Simulation summary

BEEF-vdW on rev-vdW-DF2 geometries gives an ordered monolayer of the phosphonic acid C6H7O3P (R-PO(OH)2 → RPO3* + H2, R = phenyl) on bare Al(111) surface (surface density 4.84 molecules per nm², 2 in each cell) (remark: not checked against measurements; a thicker slab binds a little more weakly; the molecules pull a cation off the surface, and may etch it) a SAM formation energy per molecule vs the unfunctionalized surface and gas-phase precursor (negative if exothermic) of -3.87 eV.
optB88-vdW on rev-vdW-DF2 geometries gives an ordered monolayer of the carboxylic acid C7H6O2 (R-COOH → RCOO* + H*, R = phenyl, H* on a surface anion) on bare tetragonal SrTiO3(001), SrO-ended (4.95 molecules per nm², 3 per cell) (remark: not checked against measurements) a SAM formation energy per molecule vs the unfunctionalized surface and gas-phase precursor (negative if exothermic) of -2.53 eV.
BEEF-vdW on rev-vdW-DF2 geometries predicts that an ordered monolayer of the sulfonic acid C12H26O3S (R-SO3H → RSO3* + H*, R = dodecyl, H* on a surface anion) on bare (110) surface of RuO2 (surface density 3.4 molecules per nm², 2 in each cell) (remark: not checked against measurements; r2SCAN+rVV10's magnetism here may be an artefact; without spin, though the layer may be magnetic) has a SAM formation energy per molecule vs the unfunctionalized surface and gas-phase precursor (negative if exothermic) of -2.77 eV.
rev-vdW-DF2 gives an ordered monolayer of the thiol C11H25NS (R-SH → RS* + ½ H2, R = 11-aminoundecyl) on bare (110) surface of RuAl (surface density 3.99 molecules per nm², 1 in each cell) (remark: not checked against measurements; r2SCAN+rVV10's magnetism here may be an artefact) a SAM formation energy per molecule vs the unfunctionalized surface and gas-phase precursor (negative if exothermic) of -3.15 eV, a reaction energy per unit area relative to the uncoated surface and gas-phase molecules (negative = favorable) of -12.6 eV/nm² and a WF of the uncoated surface of 4.97 eV.
rev-vdW-DF2 predicts that an ordered monolayer of the thiol C11H24OS (R-SH → RS* + H*, R = 11-hydroxyundecyl, H* on a surface anion) on bare wurtzite ZnO(10-10) (2.98 molecules per nm², 1 per cell) (remark: not checked against measurements) has a SAM formation energy per molecule vs the unfunctionalized surface and gas-phase precursor (negative if exothermic) of -2.79 eV and a reaction energy per unit area relative to the uncoated surface and gas-phase molecules (negative = favorable) of -8.3 eV/nm².
r2SCAN+rVV10 on rev-vdW-DF2 geometries gives an ordered monolayer of the alcohol C8H18O (R-OH → RO* + ½ H2, R = octyl) on bare Cu(100) surface (surface density 5.26 molecules per nm², 2 in each cell) (remark: not checked against measurements) a SAM formation energy per molecule vs the unfunctionalized surface and gas-phase precursor (negative if exothermic) of -1.26 eV and a WF of the uncoated surface of 4.67 eV.
rev-vdW-DF2 gives an ordered monolayer of the carboxylic acid C12H25NO2 (R-COOH → RCOO* + H*, R = 11-aminoundecyl, H* on a surface anion) on rutile SnO2, clean (110) surface (surface density 3.11 molecules per nm², 2 in each cell) (remark: not checked against measurements; sensitive to the slab's thickness) a SAM formation energy per molecule vs the unfunctionalized surface and gas-phase precursor (negative if exothermic) of -3.22 eV and a reaction energy per unit area relative to the uncoated surface and gas-phase molecules (negative = favorable) of -10.0 eV/nm².
r2SCAN+rVV10 on rev-vdW-DF2 geometries gives an ordered monolayer of the thiol C11H22S (R-SH → RS* + ½ H2, R = undec-10-enyl) on bare Co(0001) (3.81 molecules per nm², 1 per cell) (remark: not checked against measurements) a SAM formation energy per molecule vs the unfunctionalized surface and gas-phase precursor (negative if exothermic) of -2.54 eV and a WF of the uncoated surface of 5.12 eV.
BEEF-vdW on rev-vdW-DF2 geometries predicts that an ordered monolayer of the phosphonic acid C12H11O3P (R-PO(OH)2 → RPO3H* + ½ H2, R = biphenyl-4-yl) on bare Pt(111) surface (surface density 5 molecules per nm², 2 in each cell) (remark: not checked against measurements; includes a rearrangement of the surface) has a SAM formation energy per molecule vs the unfunctionalized surface and gas-phase precursor (negative if exothermic) of -0.48 eV.
r2SCAN+rVV10 on rev-vdW-DF2 geometries predicts that an ordered monolayer of the thiol C11H24OS (R-SH → RS* + H*, R = 11-hydroxyundecyl, H* on a surface anion) on bare (-111)-oriented monoclinic ZrO2 surface (surface density 2.25 molecules per nm², 1 in each cell) (remark: not checked against measurements) has a SAM formation energy per molecule vs the unfunctionalized surface and gas-phase precursor (negative if exothermic) of -2.58 eV.
BEEF-vdW on rev-vdW-DF2 geometries predicts that an ordered monolayer of the aminosilane C16H37NSi (O-H* + R-SiMe2(NMe2) → O-SiMe2R* + HNMe2, R = dodecyl) on OH-terminated 4H-SiC(0001), one OH per outermost Si atom (surface density 2.44 molecules per nm², 1 in each cell) (remark: not checked against measurements; on the hexagonally stacked one of this polytype's two terraces) has a SAM formation energy per molecule vs the unfunctionalized surface and gas-phase precursor (negative if exothermic) of -0.53 eV.
rev-vdW-DF2 predicts that an ordered monolayer of the phosphonic acid C11H26NO3P (R-PO(OH)2 → RPO3H* + ½ H2, R = 11-aminoundecyl) on bare Ta(110) surface (surface density 5.21 molecules per nm², 2 in each cell) (remark: not checked against measurements) has a SAM formation energy per molecule vs the unfunctionalized surface and gas-phase precursor (negative if exothermic) of -3.91 eV, a reaction energy per unit area relative to the uncoated surface and gas-phase molecules (negative = favorable) of -20.4 eV/nm² and a WF of the uncoated surface of 5.02 eV.
rev-vdW-DF2 predicts that an ordered monolayer of the phosphonic acid C18H39O3P (R-PO(OH)2 → RPO3H* + H*, R = octadecyl, H* on a surface anion) on bare (10-10) surface of AlN (surface density 4.32 molecules per nm², 2 in each cell) (remark: not checked against measurements; protons moved, so the layer isn't quite the equation's product; the molecules pull a cation off the surface, and may etch it) has a SAM formation energy per molecule vs the unfunctionalized surface and gas-phase precursor (negative if exothermic) of -7.07 eV and a reaction energy per unit area relative to the uncoated surface and gas-phase molecules (negative = favorable) of -30.5 eV/nm².
optB88-vdW on rev-vdW-DF2 geometries gives an ordered monolayer of the phosphonic acid C12H27O3P (R-PO(OH)2 → RPO3H* + ½ H2, R = dodecyl) on bare WC(0001), ending in W (surface density 3.42 molecules per nm², 1 in each cell) (remark: not checked against measurements) a SAM formation energy per molecule vs the unfunctionalized surface and gas-phase precursor (negative if exothermic) of -4.00 eV.